Simulation summary

| formula | case | method | remark | result |
|---|---|---|---|---|
| clean TiN(100) surface | dicarbonyl(methylcyclopentadienyl)(nitrosyl)molybdenum adsorbed on a full inhibitor layer of aniline (bound by aniline → C6H6N* + ½ H2; 4.5 per nm²), less one molecule per cell,, 1.78 nm² cell | transition-state theory on optB88-vdW//r2SCAN+rVV10 | not checked against measurements; its electronic state is in doubt; with estimated vibrations | activation energy of non-dissociative desorption at 250 °C (Arrhenius) 0.83 eV; log10 of the rate coefficient for molecular desorption in s⁻¹ at 150 °C 8.0; log10 of the rate coefficient for molecular desorption in s⁻¹ at 250 °C 9.9; log10 of the rate coefficient for molecular desorption in s⁻¹ at 350 °C 11.2 |
| pristine Ru(10-10) | MoOCl4 adsorbed, 0.92 nm² cell | transition-state theory on r2SCAN+rVV10 | a bond of the adsorbed molecule is much longer than in the gas; r2SCAN+rVV10's magnetism here may be an artefact | activation energy of non-dissociative desorption at 250 °C (Arrhenius) 6.23 eV; log10(ν<sub>des</sub> / s⁻¹) for desorption of the intact molecule at 250 °C 18.1; log10 of the rate coefficient for molecular desorption in s⁻¹ at 150 °C -56.1; log10 of the rate coefficient for molecular desorption in s⁻¹ at 250 °C -41.9; log10 of the rate coefficient for molecular desorption in s⁻¹ at 350 °C -32.3; log10 of the rate coefficient for molecular desorption in s⁻¹ at 450 °C -25.3 |
| pristine W(110) | bis(acetylacetonato)dioxomolybdenum adsorbed on a full inhibitor layer of acetic acid (bound by AcOH → C2H3O2* + ½ H2; 7.4 per nm²), 1.48 nm² cell | transition-state theory on optB88-vdW//r2SCAN+rVV10 | not checked against measurements; with estimated vibrations | activation energy of non-dissociative desorption at 250 °C (Arrhenius) 0.90 eV; log10 of the rate coefficient for molecular desorption in s⁻¹ at 150 °C 7.8; log10 of the rate coefficient for molecular desorption in s⁻¹ at 250 °C 9.9; log10 of the rate coefficient for molecular desorption in s⁻¹ at 350 °C 11.3 |
| amorphous HfO2 with 6.7 F per nm² | tetrakis(ethylmethylamido)hafnium adsorbed, 1.19 nm² cell | transition-state theory on rev-vdW-DF2//r2SCAN+rVV10 | not checked against measurements; crowded by its periodic images; one patch of a glass that a learned potential made; the slab has a lower form | activation energy of non-dissociative desorption at 250 °C (Arrhenius) 2.04 eV; log10 of the rate coefficient for molecular desorption in s⁻¹ at 150 °C -0.9; log10 of the rate coefficient for molecular desorption in s⁻¹ at 250 °C 3.8; log10 of the rate coefficient for molecular desorption in s⁻¹ at 350 °C 6.9; log10 of the rate coefficient for molecular desorption in s⁻¹ at 450 °C 9.2 |
| α-cristobalite SiO2(101) with 4.9 Cl per nm² | RuO4 adsorbed, 1.63 nm² cell | transition-state theory on ωB97M-V//r2SCAN+rVV10 | not checked against measurements | activation energy of non-dissociative desorption at 250 °C (Arrhenius) 0.28 eV; log10 of the rate coefficient for molecular desorption in s⁻¹ at 150 °C 11.7; log10 of the rate coefficient for molecular desorption in s⁻¹ at 250 °C 12.4; log10 of the rate coefficient for molecular desorption in s⁻¹ at 350 °C 12.8; log10 of the rate coefficient for molecular desorption in s⁻¹ at 450 °C 13.1 |
| pristine Cu(111) | bis(ethylcyclopentadienyl)ruthenium adsorbed on a full inhibitor layer of butylsilane (bound by SiH3(nBu) → SiC4H11* + ½ H2; 6.1 per nm²), less one molecule per cell,, 1.48 nm² cell | transition-state theory on r2SCAN+rVV10 | not checked against measurements; with estimated vibrations | activation energy of non-dissociative desorption at 250 °C (Arrhenius) 0.73 eV; log10(ν<sub>des</sub> / s⁻¹) for desorption of the intact molecule at 250 °C 18.2; log10 of the rate coefficient for molecular desorption in s⁻¹ at 150 °C 9.5; log10 of the rate coefficient for molecular desorption in s⁻¹ at 250 °C 11.2; log10 of the rate coefficient for molecular desorption in s⁻¹ at 350 °C 12.3 |